Computed values

At the r²SCAN+U level, Fe15MoO24 (P1) shows a volume per atom of 10.8 Å3/atom.